DFT results

PBE gives an atomically thin sheet of WSeTe a theoretical lowest direct band-gap energy E_dir of 1.361 eV.

RPBE predicts that epsilon-Cu3Sn (Pmmn) (+0.75% biaxial strain in the (001) plane) has a mean density of states in a window of roughly ±0.2 eV centred on EF of 0.254 states/eV per atom.